First-principles data

With GW (G0W0@r2SCAN), we obtain for the Mn_As^0 defect (site 2 of 2) in HfMnAs2O8 in I-4m2 (36-atom simulation cell) (remark: not the ground state; doubtful) a computed maximum gap around the Fermi energy of 2.118 eV.

With PBEsol+D3, we obtain for the Pb_Sn defect in SnIn4Ag3 in P3m1 (1-in-4 replacement) (remark: doubtful: the cells may differ in a second way, such as a distortion that only some of them made, so their differences needn't come from the stated change) a D(E) averaged from about 0.4 eV below to about 0.4 eV above EF of 0.384 states/eV per atom.

Calculations on Hf2ZrNi2Si3 in C2/m with DFT-HSE06 yield a D(E) averaged from about 0.4 eV below to about 0.4 eV above EF of 0.362 states/eV per atom.

With DFT-PBEsol, we obtain for Ni3Pt2Fe3 in Pmmm a D(E) averaged from about 0.4 eV below to about 0.4 eV above EF of 0.862 states/eV per atom, a near-EF spin polarization of -37.27 % and a maximum atom-resolved spin moment of 2.989 Bohr magnetons.

Calculations on Pd2LaSb2 in P4/nmm with MACE-MPA-0 (machine-learned potential) yield a volume per atom of 23.3 Å³/atom.

Calculations on a neutral P-on-Fe antisite (11-fold site) in ZrFe6P4 in P-6m2 (33-atom cell) with DFT-r2SCAN yield an average displacement of first-nearest-neighbor atoms away from the defect site of -0.013 angstrom and a largest atomic shift in the host crystal of 0.305 angstrom.

Calculations on the O_P defect (site 2 of 2) in AuSr8P5 in I-4 (1-in-10 replacement) with DFT-r2SCAN yield a substitution energy E_sub of -1.44 eV.

Calculations on SnZrHf2Se8 in P2/m with rVV10 yield a D(E) averaged from about 0.4 eV below to about 0.4 eV above EF of 0.227 states/eV per atom.